| formula | space group | functional | result |
|---|---|---|---|
| ScPd5 | Cmmm | r2SCAN | incompressibility 167 GPa |
| Pd4AuBi | C2/m | r2SCAN | Bi-site V<sub>zz</sub> 29.2 ×10²¹ V/m²; (V<sub>xx</sub> − V<sub>yy</sub>)/V<sub>zz</sub> at the Bi site 0.45; modulus of the bismuth nuclear quadrupole coupling e²Qq/h 298 MHz; highest zero-field quadrupole resonance frequency of the Bi nuclei 48.8 MHz |
| vanadomalayaite (VCaSiO<sub>5</sub>) | - | HSE06 | highest V on-site moment magnitude within atom-centered spheres 0.78 Bohr magnetons |
| Ba5PdAu2N | Cmc21 | r2SCAN | plasma energy 1.77 eV; RMS Fermi velocity 2.62 ×10⁵ m/s; resistivity–mean free path product (ρλ) 44.5 ×10⁻¹⁶ Ω m²; ħω_p,min 1.08 eV; maximum Drude plasma frequency 2.08 eV; ρ × λ (best axis) 32.6 ×10⁻¹⁶ Ω m² |
| PbAg<sub>3</sub>Br<sub>2</sub>F<sub>6</sub> | C2/m, monoclinic | r2SCAN | net magnetic moment μ 0.07 Bohr magnetons per atom |
| NaCsP<sub>3</sub> | Fmmm, orthorhombic | r2SCAN+rVV10 | atomic volume 28.3 Å3/atom |
| caesium hexatantalate (Cs<sub>8</sub>Ta<sub>6</sub>O<sub>19</sub>) | I4/m, tetragonal | r2SCAN shifted to the HSE06 gap | zero-frequency electronic refractive index 1.80; high-frequency dielectric constant ε<sub>∞</sub> 3.23; refractive index at a wavelength of 589 nm 1.83; optical anisotropy Δn in the long-wavelength limit 0.000; optical anisotropy Δn (589 nm) 0.000; Abbe number V<sub>d</sub> 38 |
| La<sub>2</sub>Ba<sub>9</sub>S<sub>12</sub> | C2/m, monoclinic | r2SCAN+rVV10 | average net Bader charge per Ba atom 1.46 e; average net Bader charge per La atom 1.94 e; average net Bader charge per S atom -1.42 e |